amorphous SiO2 with a methylated surface, used as a model of SiOCH, having 2.8 Si-CH3 and 1.4 OH per square nanometer, trichloro(cyclopentadienyl)hafnium adsorbed, 1.45 nm² supercell; HSE06-D3(BJ)//r2SCAN+rVV10 (remark: not checked against measurements; one patch of a glass that a learned potential made; the slab may have a lower form); molecular E_ads, negative for exothermic adsorption -0.90 eV
pristine TiN(100), tricarbonyl(trimethylenemethane)ruthenium adsorbed on a full inhibitor layer of methanethiol (bound by MeSH → CH3S* + ½ H2; 6.2 per nm²), less one molecule per cell,, 1.78 nm² supercell; r2SCAN+rVV10 (remark: not checked against measurements); molecular E_ads, negative for exothermic adsorption -0.35 eV
bare cubic TaN(100), distorted, HfI4 adsorbed, 1.54 nm² supercell; RPBE//r2SCAN+rVV10 (remark: not checked against measurements; a structure isn't fully relaxed; its electronic state is in doubt; the ideal slab's distortion is peculiar to this cell); molecular E_ads, negative for exothermic adsorption -1.67 eV
bare W(110) surface, triethylaluminium adsorbed, 1.13 nm² supercell; RPBE//r2SCAN+rVV10 (remark: not checked against measurements; a lower, reacted state exists); molecular E_ads, negative for exothermic adsorption -0.39 eV
hydroxylated (-111) surface of monoclinic HfO2 with terminal and bridging OH coverages of 2.3 and 2.3 nm⁻², respectively, tetrakis(dimethylamido)hafnium adsorbed, 1.31 nm² supercell; r2SCAN+rVV10 (remark: not checked against measurements); molecular E_ads, negative for exothermic adsorption -3.12 eV
amorphous Si3N4 with 4.3 NH2 and 4.3 NH per nm², bis(ethylbenzene)molybdenum adsorbed on a full inhibitor layer of acetic acid (bound by AcOH + NH2* → C2H3O2* + NH3; 4.3 per nm²), 1.16 nm² cell; optB88-vdW//r2SCAN+rVV10 (remark: not checked against measurements; crowded by its periodic images; one patch of a glass that a learned potential made; the slab has a lower form); molecular E_ads, negative for exothermic adsorption -1.23 eV
bare Cu(111) surface, tetrakis(dimethylamido)hafnium adsorbed on a full inhibitor layer of hexanethiol (bound by HexSH → C6H13S* + ½ H2; 6.1 per nm²), less one molecule per cell,, 1.48 nm² supercell; rev-vdW-DF2//r2SCAN+rVV10 (remark: not checked against measurements); molecular E_ads, negative for exothermic adsorption -0.52 eV
hydroxylated m-ZrO2(-111) with 4.5 bridging OH/nm², tetrakis(dimethylamido)hafnium adsorbed on a full inhibitor layer of (dimethylamino)trimethylsilane (bound by SiMe3(NMe2) + H* → SiC3H9* + C2H7N; 3.0 per nm²), 1.33 nm² supercell; rev-vdW-DF2//r2SCAN+rVV10 (remark: not checked against measurements); molecular E_ads, negative for exothermic adsorption -0.62 eV
a-Al2O3 (7.2 OH/nm²), WF6 adsorbed, 1.11 nm² supercell; rev-vdW-DF2//r2SCAN+rVV10 (remark: not checked against measurements; includes a surface proton's move; one patch of a glass that a learned potential made; the slab has a lower form); molecular E_ads, negative for exothermic adsorption -1.42 eV
a-InGaZnO4 (6.9 OH/nm²), bis(ethylcyclopentadienyl)ruthenium adsorbed on a full inhibitor layer of butanethiol (bound by BuSH + OH* → C4H9S* + H2O; 5.2 per nm²), 1.16 nm² supercell; HSE06-D3(BJ)//r2SCAN+rVV10 (remark: not checked against measurements; one patch of a glass that a learned potential made; the slab has a lower form); molecular E_ads, negative for exothermic adsorption -0.71 eV
a-TiO2 (4.1 OH/nm²), MoF6 adsorbed, 1.46 nm² supercell; HSE06-D3(BJ)//r2SCAN+rVV10 (remark: not checked against measurements; one patch of a glass that a learned potential made); molecular E_ads, negative for exothermic adsorption -0.86 eV
bare Ru(0001), RuO4 adsorbed on a full inhibitor layer of benzenethiol (bound by PhSH → C6H5* + S* + ½ H2; 1.9 per nm²), 1.57 nm² cell; rev-vdW-DF2//r2SCAN+rVV10 (remark: not checked against measurements; the inhibitors move aside, over an unknown barrier); molecular E_ads, negative for exothermic adsorption -2.45 eV
amorphous Ta2O5 surface of 4.7 OH/nm² carrying the O-MoO2Cl* product of the MoO2Cl2 step O-H* + MoO2Cl2 → O-MoO2Cl* + HCl, H2 adsorbed, 1.27 nm² supercell; optB88-vdW//r2SCAN+rVV10 (remark: not checked against measurements; one patch of a glass that a learned potential made; the precursor's own reaction is doubtful; the reference surface relaxed to a lower form; the slab has a lower form); molecular E_ads, negative for exothermic adsorption -0.09 eV
bare Mo(110) surface, butyl(dimethylamino)dimethylsilane adsorbed, 1.12 nm² supercell; optB88-vdW//r2SCAN+rVV10 (remark: not checked against measurements; crowded by its periodic images); molecular E_ads, negative for exothermic adsorption -1.51 eV
bare Co(0001) surface, bis(ethylcyclopentadienyl)ruthenium adsorbed on a full inhibitor layer of aniline (bound by aniline → C6H6N* + ½ H2; 2.0 per nm²), 1.47 nm² supercell; rev-vdW-DF2//r2SCAN+rVV10 (remark: not checked against measurements; the inhibitors move aside, over an unknown barrier); molecular E_ads, negative for exothermic adsorption -1.00 eV
Cu2O(100) with bridging OH at an areal density of 5.6/nm², standing in for copper's native oxide, bis(ethylcyclopentadienyl)ruthenium adsorbed on a full inhibitor layer of aniline (bound by aniline + OH* → C6H6N* + H2O; 4.2 per nm²), less one molecule per cell,, 1.43 nm² supercell; optB88-vdW//r2SCAN+rVV10 (remark: not checked against measurements); molecular E_ads, negative for exothermic adsorption -1.00 eV
amorphous MoO3 with 4.1 OH per nm² (a model of molybdenum's native oxide), MoO2Cl2 adsorbed, 1.46 nm² cell; r2SCAN+rVV10 (remark: not checked against measurements; one patch of a glass that a learned potential made); molecular E_ads, negative for exothermic adsorption -0.94 eV